DFT-r2SCAN gives BaSrCa2In4 (space group R-3m) a quadrupole coupling size (Sr) of 1.34 MHz, a highest NQR line (Sr) of 0.223 MHz, a field gradient Vzz (Ca) of 0.06 ×10²¹ V/m², a field gradient's asymmetry (Ca) of 0.00, a quadrupole coupling size (Ca) of 0.057 MHz and a highest NQR line (Ca) of 0.012 MHz.

DFT-r2SCAN gives Ag2ZrSe2S (space group C2/m) a quadrupole coupling size (S) of 7.91 MHz and a highest NQR line (S) of 3.98 MHz.

r²SCAN+rVV10 predicts that Hf2AsTe2 (space group R-3m) has a quadrupole coupling size (As) of 15.2 MHz, a highest NQR line (As) of 7.58 MHz, a field gradient Vzz (Te) of -2.48 ×10²¹ V/m² and a field gradient's asymmetry (Te) of 0.00.

DFT-r2SCAN predicts that SrNi4SbAs2 (space group P4/mmm) has a quadrupole coupling size (Ni) of 5.87 MHz, a highest NQR line (Ni) of 3.28 MHz, a field gradient Vzz (Sb) of 2.39 ×10²¹ V/m², a field gradient's asymmetry (Sb) of 0.00, a quadrupole coupling size (Sb) of 31.4 MHz and a highest NQR line (Sb) of 9.42 MHz.